Computed values

With r2SCAN meta-GGA, we obtain for Zr on Hf's site next to interstitial N in monoclinic HfO2 (P21/c) (charge -1, on the O site with 3 Hf at 2.04 to 2.14 Å) (remark: such values missed their lab check, which had only other elements) an initial-state shift in Hf 4f core-electron binding energy (ΔCEBE) from its perfect-crystal value, for a single atom 2.5 Å from the defect center of -0.22 eV, an initial-state shift in Hf 4f core-electron binding energy (ΔCEBE) from its perfect-crystal value, for a single atom 2.6 Å from the defect center of -0.30 eV, an initial-state shift in Hf 4f core-electron binding energy (ΔCEBE) from its perfect-crystal value, for a single atom 3.0 Å from the defect center of -0.14 eV and an initial-state shift in Hf 4f core-electron binding energy (ΔCEBE) from its perfect-crystal value, for a single atom 4.3 Å from the defect center of -0.30 eV.